First-principles data

DFT-PBEsol predicts that the (0001) surface of Ni₂AgIn₂ (P3̄m1) (10.4 Å film) has an E_surf of 1.2 J/m². mBEEF predicts that the (100) surface of KAgF₅ (C2/m) (4.2 Å film) (remark: doubtful: it includes the strain energy of another functional's geometry) has an E_surf of 0.1 J/m². r2SCAN+SOC gives the (100) surface of V₅Au (Cmmm) (4.4 Å film) (remark: doubtful: it includes the strain energy of another functional's geometry) an E_surf of 2.4 J/m². vdW-DF3-opt2 gives the (101̄0) surface of PbAl₂ZrO₆ (P3̄m1) (6.0 Å film) (remark: doubtful: it includes the strain energy of another functional's geometry) an E_surf of 0.5 J/m². DFT-r2SCAN predicts that the (10-10) surface of CdZn2Se3 (P31m) (18.4 Å film) has an E_surf of 0.3 J/m². DFT-HSE06 predicts that the (110) surface of cadmium difluoride (P4₂/mnm) (7.2 Å film) has an E_surf of 0.4 J/m². PET-OMat-S (machine-learned potential) predicts that the (10-11) surface of Co5Ge3 (P63/mcm) (5.6 Å film) has an E_surf of 1.5 J/m². MACE-MPA-0 (machine-learned potential) predicts that the (112̄0) surface of SrLaCu₂Sb₂ (P3̄m1) (4.4 Å film) has an E_surf of 0.8 J/m². HISS+SOC predicts that the (110) surface of TiIrZn₂ (F4̄3m) (10.8 Å film) (remark: doubtful: it includes the strain energy of another functional's geometry) has an E_surf of 1.7 J/m². BEEF-vdW predicts that the (101) surface of TaNb₂Ge₂ (P4/mbm) (9.4 Å film) (remark: doubtful: it includes the strain energy of another functional's geometry) has an E_surf of 2.1 J/m². DFT-r2SCAN gives the (112̄0) surface of LaAuSi (P6̄m2) (6.5 Å film) an E_surf of 1.3 J/m². DFT-HSE06 predicts that the (010) surface of HgZn2SSe2 (Imm2) (4.0 Å film) has an E_surf of 0.2 J/m². SevenNet-0 (machine-learned potential) gives the (101̄0) surface of WCo (P6₃/mmc) (4.1 Å film) an E_surf of 3.1 J/m². DFT-HSE06 gives the (100) surface of V2Mo13 (P-1) (10.2 Å film) (remark: doubtful: it includes the strain energy of another functional's geometry) an E_surf of 3.6 J/m². CHGNet 0.3.0 (machine-learned potential) predicts that the (101) surface of MnFe₂F₈ (I4̄2m) (4.3 Å film) (remark: not the ground state) has an E_surf of 0.4 J/m². DFT-r2SCAN gives the (0001) surface of IrZnIn2 (P63/mmc) (8.6 Å film) an E_surf of 1.0 J/m².